Calculated properties

Ni₃Cu₃Ti₄ in Cmmm, 1/1 SL by DFT-PBEsol → energy of formation -0.26 eV per atom
TiGeO4 in Cmmm, 1 + 1 superlattice by HSEsol → calculated band gap 2.86 eV
ordered Ba₀.₅Ca₀.₅Au₃Ga in P4mm, 1/1 SL by DFT-PBEsol → density 11.24 g/cm³, mean distance to the nearest neighbour 2.690 Å, lattice constant a 4.726 Å, lattice constant c 9.913 Å, mean distance from Ba to its 18 nearest neighbours 3.566 Å, mean distance from Ca to its 18 nearest neighbours 3.477 Å
Ca4AgAuO6 in C2/m, 1 + 1 superlattice by DFT-PBEsol → density of states within about 0.4 eV of the Fermi level 0.133 states/eV per atom
MnSeS in P-3m1, 4/4 SL by rev-vdW-DF2 → volume 18.6 Å³ per atom
Ti3Ag3Pt2 in R-3m, 1 + 1 superlattice by EAM (force field) → volume 16.5 Å³ per atom
AgCaSr in Cmcm by DFT-r2SCAN → volume 34.2 Å³ per atom
Ru₂Pt₅Pd₅ in Pmmm, 1/1 SL by SevenNet-0 (machine-learned potential) → energy of formation 0.07 eV per atom
Ba2ZnHgO4 in P21/m, 2 + 2 superlattice by DFT-r2SCAN → onset of strong absorption (10 per μm) 3.599 eV, reflectance at 589 nm 10.67 %, refractive index at 589 nm 1.970, extinction coefficient at 589 nm 0.000, refractive index at 193 nm 2.031, extinction coefficient at 193 nm 1.315
AgPSe in Pnma by TASK → calculated band gap 0.00 eV
SiS2, sheet, two layers, turned 180°, S over S by HSE06+D3 → lattice constant a 3.257 Å, mean distance to the nearest neighbour 2.289 Å, height between the outermost atoms 9.053 Å, spacing of the two layers' centres 6.444 Å
ordered NiZr₀.₅Ti₀.₅ in C2/m, 2/2 SL by optB88-vdW (remark: doubtful: it includes the strain energy of another functional's geometry) → energy of formation -0.44 eV per atom
Ni₃Rh in I4/mmm by RPA@PBEsol (remark: doubtful: it includes the strain energy of another functional's geometry) → energy of formation 0.01 eV per atom
ReLi₂S₃ in R-3c by DFT-PBEsol → energy of formation -0.79 eV per atom
Cd₃Y in Fm-3m by HISS → calculated band gap 0.00 eV
Cu₃KCsRbP₂ in R-3m, 2/2 SL by DFT (LDA) (remark: doubtful: it includes the strain energy of another functional's geometry) → energy of formation -0.26 eV per atom
HfWSi in Pnma by DFT-r2SCAN (remark: doubtful: two programs disagree under PBEsol) → extinction coefficient at 589 nm 2.807, extinction coefficient at 193 nm 2.030
NiCoPt₂Pd₂ in P4mm, 1/1 SL by DFT-HSE06 → calculated band gap 0.00 eV
AlCu₅ in P-62m by DFT-PBEsol → density of states within about 0.4 eV of the Fermi level 0.287 states/eV per atom
Co₃MoNb₄ in P4/mmm by PBEsol+DMFT → largest lasting moment of a d shell in the paramagnet 0.457 μB, largest instantaneous moment of a d shell 1.743 μB, mass enhancement of the quasiparticles 1.521
1T-VTe2 in P-3m1 by rev-vdW-DF2 → net moment 0.25 μB per atom
C15 V₂Ta in Fd-3m by DFT (LDA) → energy of formation -0.10 eV per atom
ferroelectric TaLiO₃ in R3c by vdW-DF3-opt2 → mean electron mass 1.02 electron masses
InTlSb₄ in P6/mmm, 2/2 SL by DFT-r2SCAN → energy of formation 0.13 eV per atom
ordered ZnSn₀.₅Ge₀.₅As₂ in I-4, 1/1 SL by SCAN (remark: doubtful: it includes the strain energy of another functional's geometry) → energy of formation -0.19 eV per atom
InSeS in C2/m by RPA@r2SCAN → energy of formation -0.63 eV per atom
GaCrVC in P-3m1 by PBEsol+DMFT → calculated band gap 0.00 eV
ordered Zr₀.₅Ti₀.₅GeO₄ in I-4m2, 1/1 SL by WC (remark: doubtful: it includes the strain energy of another functional's geometry) → energy of formation -2.40 eV per atom
VTa₂ in P4/mmm by r2SCAN+D3(BJ)-ATM → volume 16.4 Å³ per atom
InCuYTbC in Pmmm, 1/1 SL by DFT-r2SCAN → density of states within about 0.4 eV of the Fermi level 0.731 states/eV per atom, spin polarisation near the Fermi level -14.38 %, largest spin moment on one atom 5.931 μB
Ni₂CoFeMn₄ in Pmmm, 1/1 SL by DFT-PBEsol (remark: doubtful) → net moment 0.51 μB per atom
ZnGaPO in Pmc21 by DFT (LDA) (remark: doubtful: it includes the strain energy of another functional's geometry) → energy of formation -0.87 eV per atom